Calculated properties

[r²SCAN] InP (001)–TiGe2 interface: interfacial energy per unit area (γ_int) = 0.814 J m⁻²
[r2SCAN+rVV10] LaBr3 (10-10) [P63/m] covered by CdTe (111)A [F-43m], coincidence cell 2: shortest nearest-neighbor distance across the interface = 3.03 Å